Simulation summary

Task: estimate the vdW-DF2 result for V7Cu (I4/mmm).
Answer: DOS within ~0.2 eV of EF 1.390 states/eV per atom

Task: estimate the r2SCAN result for InLaAu2Zn2 (C2/m).
Answer: DOS within ~0.2 eV of EF 0.498 states/eV per atom, Hill-averaged shear modulus GH 30.05 GPa, E_Hill 80.70 GPa, Poisson's ratio from the Hill-averaged bulk and shear moduli 0.343, polycrystalline longitudinal sound velocity 3.499 km/s and vt (polycrystal) 1.712 km/s